Simulation summary

PET-OMAD-S (machine-learned potential) gives HgGe₂S₂ (R3̄m) a bulk modulus of 22 GPa. GGA-PBEsol predicts that Pt₃NiRh₄Ge₄ (P4̄3m) has a bulk modulus of 204 GPa. GGA-PBEsol predicts that CdBa₂Sb₂ (Cmc2₁) has a bulk modulus of 33 GPa. PET-OMAD-S (machine-learned potential) gives GaIn₆As₂Sb₅ (R3m) a bulk modulus of 45 GPa.